Calculated properties

When the CeNiSb₂ (101) surface (space group P4/nmm, no. 129) (t_film = 11.8 Å) is calculated with r²SCAN (remark: doubtful: it includes the strain energy of another functional's geometry), the γ_surf is 0.84 J/m².